{"compound": "dissociation of adsorbed CH3C(CH)C(CH2)CH3 into adsorbed CH3C(C)C(CH2)CH3 and H on Ru(0001)", "method": "harmonic transition-state theory on rev-vdW-DF2", "remark": "this method missed its lab check on barriers", "log10(kf/s⁻¹) at 200 °C": 11.4, "log10(kf/s⁻¹) at 300 °C": 11.7, "log10(kf/s⁻¹) at 400 °C": 12.0, "log10 of the reverse reaction rate per site in s⁻¹ at unit coverages and 300 °C": 8.1}
{"compound": "dissociation of adsorbed MoOF3 into adsorbed MoF3 and O on Mo(321)", "method": "harmonic transition-state theory on r2SCAN+rVV10//rev-vdW-DF2", "remark": "the same calculation in rev-vdW-DF2 missed its lab check on barriers", "log10(kf/s⁻¹) at 200 °C": 6.0, "log10(kf/s⁻¹) at 300 °C": 7.3, "log10(kf/s⁻¹) at 400 °C": 8.2, "log10 of the reverse reaction rate per site in s⁻¹ at unit coverages and 300 °C": 4.6}
{"compound": "dissociation of adsorbed CH3OH into adsorbed CH3O and H on Cl-precovered Rh(111) (6.0 Cl atoms per nm²)", "system": "1.01 nm² cell", "method": "harmonic transition-state theory on r2SCAN+rVV10//rev-vdW-DF2", "remark": "the same calculation in rev-vdW-DF2 missed its lab check on clean surfaces' barriers; the slab's lower magnetic state isn't used", "log10(kf/s⁻¹) at 200 °C": 2.8, "log10(kf/s⁻¹) at 300 °C": 4.6, "log10(kf/s⁻¹) at 400 °C": 5.9, "log10 of the reverse reaction rate per site in s⁻¹ at unit coverages and 300 °C": 8.0, "log10 of the probability of reaction per impinging gas molecule at 300 °C, provided the layer does not block it": -4.3}